DFT results

According to r2SCAN+U, triclinic BaDyFe<sub>4</sub>O<sub>7</sub> (space group P1, triclinic) has a root mean square displacement (RMSD) of Ba along the crystallographic a axis at 298 K of 0.112 Å, a square root of the b-axis mean-square displacement of Ba at 298 K of 0.120 Å, an rms vibrational amplitude of barium in the c direction at 298 K of 0.110 Å, a root mean square displacement (RMSD) of Dy along the crystallographic a axis at 298 K of 0.082 Å, a square root of the b-axis mean-square displacement of Dy at 298 K of 0.078 Å and an rms vibrational amplitude of dysprosium in the c direction at 298 K of 0.079 Å. According to r2SCAN, EuSnTeO6 (space group P312) has an rms vibrational amplitude of oxygen in the c direction at 298 K of 0.094 Å and an rms displacement of O perpendicular to c at 298 K of 0.088 Å. According to r2SCAN+rVV10, tetragonal MnRuSe<sub>2</sub> (space group P-4m2, tetragonal) has an rms vibrational amplitude of manganese in the c direction at 298 K of 0.126 Å, an rms displacement of Mn perpendicular to c at 298 K of 0.080 Å, an rms vibrational amplitude of ruthenium in the c direction at 298 K of 0.120 Å, an rms displacement of Ru perpendicular to c at 298 K of 0.080 Å, an rms vibrational amplitude of selenium in the c direction at 298 K of 0.109 Å and an rms displacement of Se perpendicular to c at 298 K of 0.101 Å. At the r2SCAN+rVV10 level, silver scandium gallium selenide (Ag2ScGaSe4) (space group I-4) shows an rms vibrational amplitude of selenium in the c direction at 298 K of 0.168 Å and an rms displacement of Se perpendicular to c at 298 K of 0.154 Å. According to r2SCAN+rVV10, AgZnInTe3 (space group Cm) has a root mean square displacement (RMSD) of Ag along the crystallographic a axis at 298 K of 0.174 Å, a square root of the b-axis mean-square displacement of Ag at 298 K of 0.180 Å, an rms vibrational amplitude of silver in the c direction at 298 K of 0.177 Å, a root mean square displacement (RMSD) of Zn along the crystallographic a axis at 298 K of 0.135 Å, a square root of the b-axis mean-square displacement of Zn at 298 K of 0.144 Å and an rms vibrational amplitude of zinc in the c direction at 298 K of 0.145 Å. At the r2SCAN+U level, monoclinic BiMn<sub>3</sub>(BO<sub>3</sub>)<sub>4</sub> (space group C2, monoclinic) shows a root mean square displacement (RMSD) of B along the crystallographic a axis at 298 K of 0.072 Å, a square root of the b-axis mean-square displacement of B at 298 K of 0.066 Å, an rms vibrational amplitude of boron in the c direction at 298 K of 0.075 Å, a root mean square displacement (RMSD) of O along the crystallographic a axis at 298 K of 0.085 Å, a square root of the b-axis mean-square displacement of O at 298 K of 0.079 Å and an rms vibrational amplitude of oxygen in the c direction at 298 K of 0.089 Å. According to r2SCAN+U, triclinic FeNbF<sub>6</sub> (space group P-1, triclinic) has a root mean square displacement (RMSD) of F along the crystallographic a axis at 298 K of 0.145 Å, a square root of the b-axis mean-square displacement of F at 298 K of 0.144 Å and an rms vibrational amplitude of fluorine in the c direction at 298 K of 0.147 Å. At the r2SCAN+rVV10 level, orthorhombic BaAu<sub>2</sub>SnSe<sub>4</sub> (space group I222, orthorhombic) shows a root mean square displacement (RMSD) of Ba along the crystallographic a axis at 298 K of 0.170 Å, a square root of the b-axis mean-square displacement of Ba at 298 K of 0.161 Å, an rms vibrational amplitude of barium in the c direction at 298 K of 0.125 Å, a root mean square displacement (RMSD) of Au along the crystallographic a axis at 298 K of 0.134 Å, a square root of the b-axis mean-square displacement of Au at 298 K of 0.160 Å and an rms vibrational amplitude of gold in the c direction at 298 K of 0.143 Å. According to r2SCAN+rVV10, Ag2HgGeTeS3 (space group Cm) has a root mean square displacement (RMSD) of Ge along the crystallographic a axis at 298 K of 0.108 Å, a square root of the b-axis mean-square displacement of Ge at 298 K of 0.112 Å, an rms vibrational amplitude of germanium in the c direction at 298 K of 0.110 Å, a root mean square displacement (RMSD) of Te along the crystallographic a axis at 298 K of 0.128 Å, a square root of the b-axis mean-square displacement of Te at 298 K of 0.173 Å and an rms vibrational amplitude of tellurium in the c direction at 298 K of 0.135 Å. According to r2SCAN+rVV10, orthorhombic Ba<sub>2</sub>InGaS<sub>5</sub> (space group Cmc2<sub>1</sub>, orthorhombic) has a root mean square displacement (RMSD) of Ba along the crystallographic a axis at 298 K of 0.088 Å, a square root of the b-axis mean-square displacement of Ba at 298 K of 0.117 Å, an rms vibrational amplitude of barium in the c direction at 298 K of 0.113 Å, a root mean square displacement (RMSD) of In along the crystallographic a axis at 298 K of 0.092 Å, a square root of the b-axis mean-square displacement of In at 298 K of 0.133 Å and an rms vibrational amplitude of indium in the c direction at 298 K of 0.107 Å. According to r2SCAN, monoclinic Cu<sub>2</sub>ZnGeTeS<sub>3</sub> (space group Cm, monoclinic) has a root mean square displacement (RMSD) of Cu along the crystallographic a axis at 298 K of 0.120 Å, a square root of the b-axis mean-square displacement of Cu at 298 K of 0.127 Å, an rms vibrational amplitude of copper in the c direction at 298 K of 0.118 Å, a root mean square displacement (RMSD) of Zn along the crystallographic a axis at 298 K of 0.106 Å, a square root of the b-axis mean-square displacement of Zn at 298 K of 0.111 Å and an rms vibrational amplitude of zinc in the c direction at 298 K of 0.110 Å. According to r2SCAN, orthorhombic Sc<sub>2</sub>Si<sub>3</sub> (space group Fdd2, orthorhombic) has a root mean square displacement (RMSD) of Sc along the crystallographic a axis at 298 K of 0.071 Å, a square root of the b-axis mean-square displacement of Sc at 298 K of 0.075 Å, an rms vibrational amplitude of scandium in the c direction at 298 K of 0.072 Å, a root mean square displacement (RMSD) of Si along the crystallographic a axis at 298 K of 0.080 Å, a square root of the b-axis mean-square displacement of Si at 298 K of 0.079 Å and an rms vibrational amplitude of silicon in the c direction at 298 K of 0.084 Å. At the r2SCAN level, monoclinic CuCdAlS<sub>3</sub> (space group Cm, monoclinic) shows a root mean square displacement (RMSD) of Cu along the crystallographic a axis at 298 K of 0.142 Å, a square root of the b-axis mean-square displacement of Cu at 298 K of 0.122 Å, an rms vibrational amplitude of copper in the c direction at 298 K of 0.134 Å, a root mean square displacement (RMSD) of Cd along the crystallographic a axis at 298 K of 0.119 Å, a square root of the b-axis mean-square displacement of Cd at 298 K of 0.122 Å and an rms vibrational amplitude of cadmium in the c direction at 298 K of 0.117 Å. At the r2SCAN+rVV10 level, monoclinic SrSn<sub>3</sub>Se<sub>4</sub> (space group Pm, monoclinic) shows a root mean square displacement (RMSD) of Se along the crystallographic a axis at 298 K of 0.120 Å, a square root of the b-axis mean-square displacement of Se at 298 K of 0.105 Å and an rms vibrational amplitude of selenium in the c direction at 298 K of 0.113 Å. At the r2SCAN level, monoclinic TlVO<sub>2</sub>(SO<sub>4</sub>)·3H<sub>2</sub>O (space group P2<sub>1</sub>, monoclinic) shows a root mean square displacement (RMSD) of Tl along the crystallographic a axis at 298 K of 0.140 Å, a square root of the b-axis mean-square displacement of Tl at 298 K of 0.163 Å, an rms vibrational amplitude of thallium in the c direction at 298 K of 0.149 Å, a root mean square displacement (RMSD) of V along the crystallographic a axis at 298 K of 0.082 Å, a square root of the b-axis mean-square displacement of V at 298 K of 0.106 Å and an rms vibrational amplitude of vanadium in the c direction at 298 K of 0.110 Å. At the r2SCAN+rVV10 level, monoclinic Cu<sub>2</sub>CdGeTe<sub>3</sub>S (space group Cm, monoclinic) shows a root mean square displacement (RMSD) of Ge along the crystallographic a axis at 298 K of 0.103 Å, a square root of the b-axis mean-square displacement of Ge at 298 K of 0.102 Å, an rms vibrational amplitude of germanium in the c direction at 298 K of 0.097 Å, a root mean square displacement (RMSD) of Te along the crystallographic a axis at 298 K of 0.109 Å, a square root of the b-axis mean-square displacement of Te at 298 K of 0.106 Å and an rms vibrational amplitude of tellurium in the c direction at 298 K of 0.109 Å. At the r2SCAN level, HgGa4As4S (space group R3m) shows an rms vibrational amplitude of mercury in the c direction at 298 K of 0.118 Å, an rms displacement of Hg perpendicular to c at 298 K of 0.170 Å, an rms vibrational amplitude of gallium in the c direction at 298 K of 0.097 Å, an rms displacement of Ga perpendicular to c at 298 K of 0.097 Å, an rms vibrational amplitude of arsenic in the c direction at 298 K of 0.092 Å and an rms displacement of As perpendicular to c at 298 K of 0.091 Å. According to r2SCAN+rVV10, orthorhombic Cu<sub>2</sub>CdSnTe<sub>2</sub>Se<sub>2</sub> (space group Fmm2, orthorhombic) has a root mean square displacement (RMSD) of Sn along the crystallographic a axis at 298 K of 0.113 Å, a square root of the b-axis mean-square displacement of Sn at 298 K of 0.110 Å, an rms vibrational amplitude of tin in the c direction at 298 K of 0.104 Å, a root mean square displacement (RMSD) of Te along the crystallographic a axis at 298 K of 0.121 Å, a square root of the b-axis mean-square displacement of Te at 298 K of 0.112 Å and an rms vibrational amplitude of tellurium in the c direction at 298 K of 0.111 Å. At the r2SCAN level, tetragonal AgBiW<sub>2</sub>O<sub>8</sub> (space group I-4, tetragonal) shows an rms vibrational amplitude of silver in the c direction at 298 K of 0.102 Å, an rms displacement of Ag perpendicular to c at 298 K of 0.115 Å, an rms vibrational amplitude of bismuth in the c direction at 298 K of 0.100 Å, an rms displacement of Bi perpendicular to c at 298 K of 0.094 Å, an rms vibrational amplitude of tungsten in the c direction at 298 K of 0.100 Å and an rms displacement of W perpendicular to c at 298 K of 0.082 Å. According to r2SCAN+U, monoclinic Mn<sub>2</sub>Ti<sub>3</sub>O<sub>8</sub> (space group C2/m, monoclinic) has a root mean square displacement (RMSD) of Mn along the crystallographic a axis at 298 K of 0.082 Å, a square root of the b-axis mean-square displacement of Mn at 298 K of 0.083 Å, an rms vibrational amplitude of manganese in the c direction at 298 K of 0.089 Å, a root mean square displacement (RMSD) of Ti along the crystallographic a axis at 298 K of 0.091 Å, a square root of the b-axis mean-square displacement of Ti at 298 K of 0.073 Å and an rms vibrational amplitude of titanium in the c direction at 298 K of 0.076 Å. At the r2SCAN level, CaIr(BO3)2 (space group R-3) shows an rms vibrational amplitude of oxygen in the c direction at 298 K of 0.097 Å and an rms displacement of O perpendicular to c at 298 K of 0.076 Å. According to r2SCAN, monoclinic Ag<sub>2</sub>HgSiSeS<sub>3</sub> (space group Cm, monoclinic) has a root mean square displacement (RMSD) of S along the crystallographic a axis at 298 K of 0.139 Å, a square root of the b-axis mean-square displacement of S at 298 K of 0.129 Å and an rms vibrational amplitude of sulfur in the c direction at 298 K of 0.131 Å. According to r2SCAN, monoclinic AgZn<sub>2</sub>GaSe<sub>4</sub> (space group Pm, monoclinic) has a root mean square displacement (RMSD) of Ag along the crystallographic a axis at 298 K of 0.155 Å, a square root of the b-axis mean-square displacement of Ag at 298 K of 0.226 Å, an rms vibrational amplitude of silver in the c direction at 298 K of 0.178 Å, a root mean square displacement (RMSD) of Zn along the crystallographic a axis at 298 K of 0.125 Å, a square root of the b-axis mean-square displacement of Zn at 298 K of 0.124 Å and an rms vibrational amplitude of zinc in the c direction at 298 K of 0.137 Å. According to r2SCAN, Y2VO4(AsO4) (space group I-4m2) has an rms vibrational amplitude of yttrium in the c direction at 298 K of 0.060 Å, an rms displacement of Y perpendicular to c at 298 K of 0.069 Å, an rms vibrational amplitude of vanadium in the c direction at 298 K of 0.054 Å, an rms displacement of V perpendicular to c at 298 K of 0.068 Å, an rms vibrational amplitude of arsenic in the c direction at 298 K of 0.054 Å and an rms displacement of As perpendicular to c at 298 K of 0.068 Å. At the r2SCAN level, orthorhombic BaAg<sub>2</sub>VS<sub>4</sub> (space group I222, orthorhombic) shows a root mean square displacement (RMSD) of Ag along the crystallographic a axis at 298 K of 0.168 Å, a square root of the b-axis mean-square displacement of Ag at 298 K of 0.179 Å, an rms vibrational amplitude of silver in the c direction at 298 K of 0.193 Å, a root mean square displacement (RMSD) of Ba along the crystallographic a axis at 298 K of 0.136 Å, a square root of the b-axis mean-square displacement of Ba at 298 K of 0.127 Å and an rms vibrational amplitude of barium in the c direction at 298 K of 0.114 Å. According to r2SCAN, tetragonal Ag<sub>2</sub>FeGeS<sub>4</sub> (space group I-4, tetragonal) has an rms vibrational amplitude of sulfur in the c direction at 298 K of 0.121 Å and an rms displacement of S perpendicular to c at 298 K of 0.113 Å. At the r2SCAN level, monoclinic GaAl<sub>2</sub>As<sub>3</sub> (space group Cc, monoclinic) shows a root mean square displacement (RMSD) of Ga along the crystallographic a axis at 298 K of 0.091 Å, a square root of the b-axis mean-square displacement of Ga at 298 K of 0.090 Å, an rms vibrational amplitude of gallium in the c direction at 298 K of 0.090 Å, a root mean square displacement (RMSD) of Al along the crystallographic a axis at 298 K of 0.089 Å, a square root of the b-axis mean-square displacement of Al at 298 K of 0.089 Å and an rms vibrational amplitude of aluminum in the c direction at 298 K of 0.089 Å. At the r2SCAN level, monoclinic TlBiP<sub>2</sub>S<sub>6</sub> (space group P2<sub>1</sub>, monoclinic) shows a root mean square displacement (RMSD) of Tl along the crystallographic a axis at 298 K of 0.188 Å, a square root of the b-axis mean-square displacement of Tl at 298 K of 0.195 Å, an rms vibrational amplitude of thallium in the c direction at 298 K of 0.187 Å, a root mean square displacement (RMSD) of Bi along the crystallographic a axis at 298 K of 0.144 Å, a square root of the b-axis mean-square displacement of Bi at 298 K of 0.137 Å and an rms vibrational amplitude of bismuth in the c direction at 298 K of 0.153 Å. According to r2SCAN, trigonal SrCrTeO<sub>6</sub> (space group P312, trigonal) has an rms vibrational amplitude of strontium in the c direction at 298 K of 0.077 Å, an rms displacement of Sr perpendicular to c at 298 K of 0.096 Å, an rms vibrational amplitude of chromium in the c direction at 298 K of 0.083 Å, an rms displacement of Cr perpendicular to c at 298 K of 0.066 Å, an rms vibrational amplitude of tellurium in the c direction at 298 K of 0.078 Å and an rms displacement of Te perpendicular to c at 298 K of 0.063 Å. At the r2SCAN level, trigonal BaPdPtO<sub>6</sub> (space group P312, trigonal) shows an rms vibrational amplitude of oxygen in the c direction at 298 K of 0.113 Å and an rms displacement of O perpendicular to c at 298 K of 0.101 Å. At the r2SCAN+U level, PbCo2(HPO3)3 (space group Cm) shows a root mean square displacement (RMSD) of O along the crystallographic a axis at 298 K of 0.115 Å, a square root of the b-axis mean-square displacement of O at 298 K of 0.116 Å and an rms vibrational amplitude of oxygen in the c direction at 298 K of 0.116 Å. According to r2SCAN+rVV10, monoclinic AgMnInTe<sub>3</sub> (space group Cm, monoclinic) has a root mean square displacement (RMSD) of Ag along the crystallographic a axis at 298 K of 0.182 Å, a square root of the b-axis mean-square displacement of Ag at 298 K of 0.188 Å, an rms vibrational amplitude of silver in the c direction at 298 K of 0.187 Å, a root mean square displacement (RMSD) of Mn along the crystallographic a axis at 298 K of 0.147 Å, a square root of the b-axis mean-square displacement of Mn at 298 K of 0.152 Å and an rms vibrational amplitude of manganese in the c direction at 298 K of 0.146 Å.